formula; symmetry; theory; remark; ΔEf [eV atom⁻¹]
trigonal Ti3VC2As2; P3m1; DFT (PBEsol); -; -0.91
rhombohedral LiGaO2; R-3m; r2SCAN-L; -; -1.92
orthorhombic PbZn4Te5; Imm2; PET-OMAD-S (machine-learned potential); -; -0.31
orthorhombic V2NbCN2; Imm2; DFT (LDA); doubtful: it includes the strain energy of another functional's geometry; -0.98
Ca5P8; C2/m; DFT (PBEsol); -; -0.95
monoclinic AlSbO4; P2_1; DFT (PBEsol); -; -1.86
Na3PTe4; I-43m; SevenNet-l3i5 (machine-learned potential); -; -0.55
Ga2Al3Se8; C2/m; DFT (PBEsol); -; -0.64
trigonal Be2PbS3; P-3m1; DFT (LDA); doubtful: it includes the strain energy of another functional's geometry; -0.54
triclinic ordered Hf0.25Ti0.25Zr0.5S0.5Se1.5; P1; rVV10; -; -1.33
monoclinic SnTaNbS6; Cm; DFT (LDA); doubtful: it includes the strain energy of another functional's geometry; -0.76
monoclinic PbSn2ZnS4; Cm; r2SCAN+rVV10+SOC; -; -0.63
hexagonal RbSrCO3F; P-6m2; DFT (r2SCAN); -; -2.63
tetragonal BaLa3; P4/mmm; DFT (PBEsol); -; 0.07
Y2Pt3PdAl2; P3m1; rev-vdW-DF2; doubtful: it includes the strain energy of another functional's geometry; -1.14
triclinic As2TeSeCl2; P-1; rVV10; -; -0.43
tetragonal ordered In0.75Ga0.25Sb; P-4m2; WC; doubtful: it includes the strain energy of another functional's geometry; -0.07
trigonal Pt3ZrS5Te3; P3m1; rVV10; -; -0.58
trigonal CaCd5As4; P-3m1; DFT (LDA); -; -0.29
orthorhombic In2SSe2; Imm2; PBEsol+D3; -; -0.57
monoclinic In3GaP3Bi; Cm; DFT (r2SCAN); -; -0.22
monoclinic Ti2TaAl3; P2/m; hybrid DFT (HSE06); -; -0.41
tetragonal ordered Ba0.5Sr0.5La2MgO5; I422; SevenNet-l3i5+D3(BJ) (machine-learned potential); -; -3.14
trigonal TiV2MoN4; P3m1; vdW-DF-cx; doubtful: it includes the strain energy of another functional's geometry; -1.46